- Y₄Zn₃Ga in R3̄m, neutral missing yttrium atom (next to 1 Ga and 7 Zn), 32 atoms per supercell: vdW-DF-C09 near-Fermi-level density of states (DOS, window half-width ≈ 0.4 eV) 0.845 states/eV per atom